First-principles data

We ran HSE06 on the neutral Si vacancy in hexagonal Mo2CSi [P-6m2, #187] (36-atom supercell, referenced to the pure elements) (remark: doubtful: it includes the strain energy of another functional's geometry) and found that its E_f is 1.91 eV.

When the neutral Ga vacancy (site 5 of 5) in monoclinic Ga5In3As8 [Pm, #6] (32-atom supercell, referenced to the pure elements) is calculated with r²SCAN (remark: doubtful), the E_f is 3.49 eV.

When a neutral Na vacancy (site 2 of 2) in NaYO2 [C2/c] (32-atom cell, from the pure elements) is calculated with LDA (remark: doubtful: it includes the strain energy of another functional's geometry), the E_f is 4.36 eV.

We ran r²SCAN on the neutral Rh vacancy (next to 3 Sn and 6 U) in hexagonal SnRhU [P-62m, #189] (27-atom supercell, referenced to the pure elements) (remark: doubtful: it includes the strain energy of another functional's geometry) and found that its E_f is 2.20 eV.